GGA-PBEsol predicts that TaNbCo6 (space group P4/mmm) (+1.5% uniaxial strain along [001]) has a mean transverse strain ε_trans of -0.466 %.

PBE+D3(BJ) predicts that Nb2W2S7Se (space group P3m1) (+1.5% uniaxial strain along [1-100]) has a mean transverse strain ε_trans of -0.268 %.

GGA-PBEsol predicts that CoMnO3 (space group R-3) (+1.5% uniaxial strain along [0001]) has a mean transverse strain ε_trans of -0.464 %.

GGA-PBEsol gives SnSi2Ge3 (space group P3m1, no. 156) (-1% uniaxial strain along [1-100]) a mean transverse strain ε_trans of 0.206 %.

GGA-PBE predicts that CuPt-ordered GaAlAs2 (space group R3m) (+3% uniaxial strain along [0001]) has a mean transverse strain ε_trans of -0.521 %.

r²SCAN gives TiReGe (space group P-62m, no. 189) (+1% uniaxial strain along [11-20]) a mean transverse strain ε_trans of -0.317 %.

GGA-PBE predicts that YSc2N3 (space group P-3m1, no. 164) (+1% uniaxial strain along [0001]) has a mean transverse strain ε_trans of -0.182 %.

GGA-PBEsol predicts that ZnMn2O4 (space group I41/amd) (+1.2% uniaxial strain along [001]) (remark: not the ground state) has a mean transverse strain ε_trans of -0.331 %.